Calculated properties

| compound | symmetry | system | theory | remark | result | lab value |
|---|---|---|---|---|---|---|
| Mo3WTe8 | Pm | - | r2SCAN+D3(BJ) | - | electronic density of states near the Fermi level (within about 0.4 eV) 0.275 states/eV per atom; ΔH_mix relative to MoTe2 (P21/m) and WTe2 (P21/m) 0.132 meV per atom | - |
| (100) Co3Si surface | Pmmn | 7.9 Å film | r2SCAN+rVV10 | - | theoretical bandgap 0.0 eV | bulk Co3Si (phase not stated): band gap 0 eV (metallic, no gap) |
| (110) CoCrP2 surface | Pmc2_1 | 8.2 Å film | DFT-PBEsol | - | E_surf 1.9 J/m^2 | - |
| HfFePtAl | F-43m | - | mBEEF | - | electronic density of states near the Fermi level (within about 0.2 eV) 0.308 states/eV per atom; mean Fermi speed 4.850 10⁵ m/s; spin polarization around the Fermi energy 76.72 %; largest local magnetic moment (spin contribution) 1.349 Bohr magnetons | - |
| (010) Si surface | P2_1/m | 5.8 Å film, hydrogen-capped | N12-SX | - | theoretical bandgap 3.1 eV | bulk Si (cubic, Fd-3m): band gap 1.12 eV (298 K) |
| HfNb4C3 | P6_3/mmc | - | r2SCAN+SOC | - | electronic density of states near the Fermi level (within about 0.4 eV) 0.535 states/eV per atom | - |
| Nb2CoRh | C2/m | - | DFT-r2SCAN | doubtful: the cell and its end members may not have kept one structure | ΔH_mix relative to NbRh (Pmma) and NbCo (Pmma) 33.42 meV per atom | - |
| (110) MgRhCuSn surface | F-43m | 6.7 Å film | r2SCAN+SOC | doubtful: it includes the strain energy of another functional's geometry | E_surf 1.0 J/m^2 | - |
| (001) Sc3GeTe2 surface | Fddd | 18.0 Å film | DFT-r2SCAN | - | mean NN distance 2.768 angstrom; extent of the slab's atomic coordinates along the surface normal 16.52 angstrom; minimum nearest-neighbour distance 2.688 angstrom | - |
| Co6SiGe2 | P-62m | As substituting for Ge, 1 in 6 | DFT-HSE06 | doubtful: the cells may be in different spin or electronic states, so their differences needn't come from the stated change | electronic density of states near the Fermi level (within about 0.4 eV) 0.177 states/eV per atom; spin polarization around the Fermi energy 20.74 %; net magnetic moment of the simulation cell (spin only) 22.98 Bohr magnetons; largest local magnetic moment (spin contribution) 1.789 Bohr magnetons | - |
| (100) Hf2N2Se surface | Immm | 5.3 Å film | DFT-r2SCAN | - | E_surf 2.1 J/m^2 | - |
| CsKAgSb | Ama2 | (110) surface, 5.1 Å film | r2SCAN+D3(BJ) | - | ionization energy 2.2 eV | - |